According to ωB97M-V without VV10//ωB97X-D3(BJ), gaseous GaH2(NHtBu) (name: (tert-butylamido)dihydridogallium) (remark: not checked against measurements) has a mean static electronic polarizability volume α′ of 13.5 Å³.
According to ωB97M-V without VV10//ωB97X-D3(BJ), gaseous Ti(O)H2 (name: dihydridooxotitanium) (remark: not checked against measurements) has a mean static electronic polarizability volume α′ of 6.10 Å³.
According to ωB97M-V without VV10//ωB97X-D3(BJ), gaseous GaEtCl2 (name: dichloro(ethyl)gallium) (remark: not checked against measurements) has a mean static electronic polarizability volume α′ of 12.1 Å³.
According to ωB97M-V without VV10//ωB97X-D3(BJ), gaseous Ni(PMe3) (name: (trimethylphosphine)nickel) (remark: not checked against measurements; a ground state's spin is unsure) has a mean static electronic polarizability volume α′ of 16.6 Å³.
According to ωB97M-V without VV10//ωB97X-D3(BJ), gaseous RuBr2(CO)3 (name: dibromotricarbonylruthenium) (remark: not checked against measurements) has a mean static electronic polarizability volume α′ of 18.9 Å³.
At the ωB97M-V without VV10//ωB97X-D3(BJ) level, gaseous GeHI3 (name: triiodogermane) (remark: not checked against measurements) shows a mean static electronic polarizability volume α′ of 20.5 Å³.
At the ωB97M-V without VV10//ωB97X-D3(BJ) level, gaseous TaF4(OH) (name: tetrafluoro(hydroxo)tantalum) (remark: not checked against measurements) shows a mean static electronic polarizability volume α′ of 6.56 Å³.
At the ωB97M-V without VV10//ωB97X-D3(BJ) level, gaseous Co(O2CH)2 (name: bis(formato)cobalt) (remark: not checked against measurements) shows a mean static electronic polarizability volume α′ of 8.42 Å³.
According to ωB97M-V without VV10//ωB97X-D3(BJ), gaseous AlH3(C2H4) (name: (ethylene)trihydridoaluminium) (remark: not checked against measurements) has a mean static electronic polarizability volume α′ of 8.91 Å³.
According to ωB97M-V without VV10//ωB97X-D3(BJ), gaseous TiBr3 (name: titanium tribromide) (remark: not checked against measurements) has a mean static electronic polarizability volume α′ of 15.0 Å³.
According to ωB97M-V without VV10//ωB97X-D3(BJ), gaseous ZnMe(GeH3) (name: (germyl)(methyl)zinc) (remark: not checked against measurements) has a mean static electronic polarizability volume α′ of 11.6 Å³.
At the ωB97M-V without VV10//ωB97X-D3(BJ) level, gaseous MoOBr4 (name: tetrabromooxomolybdenum) (remark: not checked against measurements) shows a mean static electronic polarizability volume α′ of 21.5 Å³.